Computed values

compound; system; functional; remark; result
amorphous HfO2 with 6.7 OH/nm²; "(cyclopentadienyl)tris(dimethylamido)hafnium adsorbed on a full inhibitor layer of butyltrihydroxysilane (bound by Si(nBu)(OH)3 + OH* → SiC4H11O3* + H2O; 4.2 per nm²), 1.19 nm² cell"; transition-state theory on HSE06-D3(BJ)//r²SCAN+rVV10; "not checked against measurements; one patch of a glass that a learned potential made; the reference layer relaxed to a lower form; with estimated vibrations"; "Arrhenius E_a for molecular desorption at 250 °C 0.65 eV; log10 of the rate coefficient for molecular desorption in s⁻¹ at 150 °C 11.3; log10 of the rate coefficient for molecular desorption in s⁻¹ at 250 °C 12.8"
O-covered TiN(111) (1 ML O in the sites the next N layer would occupy), 1/3 of the O carrying H; acetic acid adsorbed, 0.93 nm² cell; transition-state theory on r²SCAN+rVV10; not checked against measurements; "Arrhenius E_a for molecular desorption at 250 °C 0.90 eV; log₁₀ of the Arrhenius prefactor for desorption of the intact molecule, in s⁻¹, at 250 °C 17.2; log10 of the rate coefficient for molecular desorption in s⁻¹ at 150 °C 6.5; log10 of the rate coefficient for molecular desorption in s⁻¹ at 250 °C 8.6; log10 of the rate coefficient for molecular desorption in s⁻¹ at 350 °C 10.0; log10 of the rate coefficient for molecular desorption in s⁻¹ at 450 °C 10.9"
bare (111) face of copper; "(cyclopentadienyl)tris(dimethylamido)hafnium adsorbed on a full inhibitor layer of pyrrole (bound by pyrrole → C4H4N* + ½ H2; 4.0 per nm²), less one molecule per cell,, 1.48 nm² cell"; transition-state theory on r²SCAN+rVV10; "not checked against measurements; with estimated vibrations"; "Arrhenius E_a for molecular desorption at 250 °C 1.06 eV; log₁₀ of the Arrhenius prefactor for desorption of the intact molecule, in s⁻¹, at 250 °C 19.1; log10 of the rate coefficient for molecular desorption in s⁻¹ at 150 °C 6.5; log10 of the rate coefficient for molecular desorption in s⁻¹ at 250 °C 8.9; log10 of the rate coefficient for molecular desorption in s⁻¹ at 350 °C 10.5"
bare (110) face of tungsten; "MoOF4 adsorbed on a full inhibitor layer of acetylacetone (enol) (bound by Hacac → C5H7O2* + ½ H2; 2.7 per nm²), less one molecule per cell,, 1.48 nm² cell"; transition-state theory on r²SCAN+rVV10; "not checked against measurements; with estimated vibrations"; "Arrhenius E_a for molecular desorption at 400 °C 4.52 eV; log₁₀ of the Arrhenius prefactor for desorption of the intact molecule, in s⁻¹, at 400 °C 18.5; log10 of the rate coefficient for molecular desorption in s⁻¹ at 250 °C -25.1; log10 of the rate coefficient for molecular desorption in s⁻¹ at 400 °C -15.3; log10 of the rate coefficient for molecular desorption in s⁻¹ at 550 °C -9.2"
amorphous SiO2 with 4.1 OH per nm²; "bis(ethylcyclopentadienyl)ruthenium adsorbed on a full inhibitor layer of 1,2,4-triazole (bound by triazole + OH* → C2H2N3* + H2O; 3.4 per nm²), less one molecule per cell,, 1.45 nm² cell"; transition-state theory on rev-vdW-DF2//r²SCAN+rVV10; "not checked against measurements; one patch of a glass that a learned potential made; the slab has a lower form; with estimated vibrations"; "Arrhenius E_a for molecular desorption at 250 °C 0.74 eV; log10 of the rate coefficient for molecular desorption in s⁻¹ at 150 °C 9.4; log10 of the rate coefficient for molecular desorption in s⁻¹ at 250 °C 11.1; log10 of the rate coefficient for molecular desorption in s⁻¹ at 350 °C 12.2"
amorphous Si3N4 with 4.3 NH2 and 4.3 NH per nm²; methanesulfonic acid adsorbed, 1.16 nm² cell; transition-state theory on optB88-vdW//r²SCAN+rVV10; "not checked against measurements; one patch of a glass that a learned potential made; the slab has a lower form"; "Arrhenius E_a for molecular desorption at 250 °C 1.05 eV; log10 of the rate coefficient for molecular desorption in s⁻¹ at 150 °C 5.0; log10 of the rate coefficient for molecular desorption in s⁻¹ at 250 °C 7.4; log10 of the rate coefficient for molecular desorption in s⁻¹ at 350 °C 9.0; log10 of the rate coefficient for molecular desorption in s⁻¹ at 450 °C 10.1"
bare (110) face of molybdenum; pivalic acid adsorbed, 1.12 nm² cell; transition-state theory on optB88-vdW//r²SCAN+rVV10; not checked against measurements; "Arrhenius E_a for molecular desorption at 250 °C 1.92 eV; log10 of the rate coefficient for molecular desorption in s⁻¹ at 150 °C -4.3; log10 of the rate coefficient for molecular desorption in s⁻¹ at 250 °C 0.1; log10 of the rate coefficient for molecular desorption in s⁻¹ at 350 °C 3.1; log10 of the rate coefficient for molecular desorption in s⁻¹ at 450 °C 5.2"
amorphous Al2O3 with 7.2 OH/nm²; trimethylgallium adsorbed, 1.11 nm² cell; transition-state theory on HSE06-D3(BJ)//r²SCAN+rVV10; "not checked against measurements; includes a surface proton's move; one patch of a glass that a learned potential made; the slab has a lower form"; "Arrhenius E_a for molecular desorption at 250 °C 1.24 eV; log10 of the rate coefficient for molecular desorption in s⁻¹ at 150 °C 3.5; log10 of the rate coefficient for molecular desorption in s⁻¹ at 250 °C 6.4; log10 of the rate coefficient for molecular desorption in s⁻¹ at 350 °C 8.3; log10 of the rate coefficient for molecular desorption in s⁻¹ at 450 °C 9.7"
bare (0001) face of ruthenium; "tricarbonyl(2,3-dimethylbutadiene)ruthenium adsorbed on a full inhibitor layer of (dimethylamino)trimethylsilane (bound by SiMe3(NMe2) → SiC5H14N* + ½ H2; 1.9 per nm²), less one molecule per cell,, 1.57 nm² cell"; transition-state theory on r²SCAN+rVV10; "not checked against measurements; with estimated vibrations"; "Arrhenius E_a for molecular desorption at 250 °C 4.17 eV; log₁₀ of the Arrhenius prefactor for desorption of the intact molecule, in s⁻¹, at 250 °C 19.8; log10 of the rate coefficient for molecular desorption in s⁻¹ at 150 °C -29.9; log10 of the rate coefficient for molecular desorption in s⁻¹ at 250 °C -20.4; log10 of the rate coefficient for molecular desorption in s⁻¹ at 350 °C -14.0"
Cu2O(100) with 5.6 bridging OH per 100 Å² (model for the native oxide on copper); (benzene)(1,3-cyclohexadiene)ruthenium adsorbed, 1.43 nm² cell; transition-state theory on optB88-vdW//r²SCAN+rVV10; not checked against measurements; "Arrhenius E_a for molecular desorption at 250 °C 0.87 eV; log10 of the rate coefficient for molecular desorption in s⁻¹ at 150 °C 7.2; log10 of the rate coefficient for molecular desorption in s⁻¹ at 250 °C 9.2; log10 of the rate coefficient for molecular desorption in s⁻¹ at 350 °C 10.5; log10 of the rate coefficient for molecular desorption in s⁻¹ at 450 °C 11.4"